Task: estimate the r²SCAN result for Ti on Si's site next to a vacancy of Si in 4H-SiC in P63mc (on the hexagonal site of Si and the quasi-cubic site of Si, net spin 2 μB at charge -2 and 1 μB at charge -3) (remark: such values missed their lab check).
Answer: 0 K emission peak width (FWHM) for capture of a VBM hole by the -3 charge state 0.34 eV

Task: estimate the HISS result for a pair made of niobium substituting for hafnium and silicon substituting for hafnium in monoclinic hafnium dioxide (total magnetic moment 1 μB for q = +2 and 0 μB for q = +1) (remark: the same atoms are lower as another defect; such values missed their lab check).
Answer: emission linewidth at 0 K for electron capture by the +2 charge state 0.60 eV

Task: estimate the HISS result for a pair made of nitrogen substituting for oxygen and a gallium vacancy in monoclinic gallia (CN(Ga site) = 4 O at 1.84 Å on average, CN(O site) = 3 Ga at 1.87 Å on average, total moment 1 μ_B in the -1 charge state and 0 μ_B in the -2 charge state, using the metastable structure of the -1 charge state) (remark: one charge is never the lowest (negative U); the host also self-traps holes; such values missed their lab check).
Answer: 0 K emission peak width (FWHM) for capture of a VBM hole by the -2 charge state 0.55 eV

Task: estimate the DD-r2SCAN result for iridium substituting for aluminum in wurtzite aluminium nitride in P63mc (net magnetization 2 μB (q = -2), 1 μB (q = -3), metastable geometry for q = -3) (remark: such values missed their lab check).
Answer: 0 K emission peak width (FWHM) for capture of a VBM hole by the -3 charge state 0.45 eV